r2SCAN run on π-phase Al₉FeMg₃Si₅, (101̄1) facet, top layer Al, then Al and MgSi finished: WF = 3.87 eV
r2SCAN run on IrLa₂NiZn₄ (Amm2), (010) facet, top layer IrLa2NiZn4, then IrLa2NiZn4 finished: WF = 3.42 eV
r2SCAN run on Al₂Mg (I4₁/amd), (103) facet, top layer Al2Mg, then Al2Mg, pattern: 2 of 2 that end so finished: WF = 3.88 eV
r2SCAN+rVV10 run on BaMnSb2 (I4/mmm), (101) surface, ending in Sb over Sb and Mn finished: WF = 4.46 eV
r2SCAN run on Ni5O6 (C2/m), (110) surface, ending in O over Ni finished: WF = 5.41 eV
r2SCAN run on Ti2V2GeSi (P4mm), (001) surface, ending in Ti over Si finished: WF = 3.27 eV
r2SCAN run on HoIr2 (Fd-3m), (100) surface, ending in Ho over 2 Ir finished: WF = 3.30 eV
r2SCAN+rVV10 run on Te₅Ti₃ (P1̄), (011̄) facet, top layer a half-occupied layer of Ti, then 5 Te, Ti and 3 Ti finished: WF = 4.28 eV
r2SCAN run on C15 Cr₂Nb (Fd3̄m), (100) facet, top layer Nb, then 2 Cr finished: WF = 3.90 eV
r2SCAN run on O₂Sr (C2/c), (110) facet, top layer O, then Sr finished: WF = 5.06 eV
r2SCAN+rVV10 run on Ca₂LaSrTe₄ (P2/m), (101̄) facet, top layer SrCaTe₂, then CaLaTe₂ finished: WF = 2.62 eV
r2SCAN run on pyrite-type As₂Si, (110) facet, top layer As, then Si₂As₂ finished: WF = 4.35 eV